Simulation summary

Crystal & Symmetry & Case & Theory & Electron band mass [m₀] \\
\hline
YGa$_{3}$N$_{4}$ & Cm & - & r2SCAN meta-GGA & 0.18 \\
BiInGa2O6 & R-3 & R-3 order with 100% unlike pairs & r2SCAN meta-GGA & 0.69 \\